perovskite SmCrO$_{3}$
functional: r2SCAN+U
remark: 4f levels left out
calculated least direct gap: 3.01 eV

Zr$_{3}$MoN$_{4}$ [Pm$\bar{3}$m]
functional: DFT (r2SCAN)
volume: 12 Å³ per atom

CsYBeTe$_{3}$ [Cmcm]
functional: diffusion Monte Carlo on cohesion (with LDA's fixed nodes)
cohesive energy by diffusion Monte Carlo: 3.882 eV per atom

SrAuIn$_{3}$ [I4mm]
functional: DFT (r2SCAN)
shear modulus: 21 GPa
Young's modulus: 57 GPa

TaWO5 [P-1]
functional: DFT (r2SCAN)
volume: 12 Å³ per atom

L12 MnPt3 [Pm-3m]
functional: DFT (r2SCAN)
largest atomic moment: 4.06 μB
magnetisation: 0.89 T
size of the spin polarisation at Fermi level: 22 %
lead of parallel spins over the best other order: 29.5 meV per magnetic atom
expt.: ordered moment 3.72 μB (for Mn, Mn site, incompletely ordered alloy, polarized neutron diffraction), saturation magnetisation 0.8 T (AuCu3 type, 80 K)

TbOsB$_{2}$ [Pnma]
functional: DFT (r2SCAN)
density: 12.31 g/cm³
energy above competing phases: -7 meV/atom
states at Fermi level: 0.38 per eV per atom

La3GaO6 [Cmc21], (110) surface
functional: DFT (r2SCAN)
ionization potential: 5.0 eV

Fe$_{6}$Ga [C2/m], double counting: fixed, bands: pbesol, kelvin: 600
functional: PBEsol+DMFT at 600 K with a fixed double counting
magnetic ions' share of the states at the poorer edge of the gap by DMFT, taken as 0 if there is no gap or a wide band sets it: 0.00 %
mean lasting moment of the Fe atoms by DMFT: 1.82 μB

MgAs$_{2}$ [I4$_{1}$22]
functional: DFT (r2SCAN)
volume: 24 Å³ per atom

Ag2GaBO4 [I-4]
functional: AFQMC on the volume (with the RPA's size correction and r2SCAN's curve)
bulk modulus by AFQMC: 157.4 GPa
volume by AFQMC: 11.20 Å³ per atom

CsCl-type IrGa
functional: DFT (r2SCAN)
shear modulus: 69 GPa
Young's modulus: 188 GPa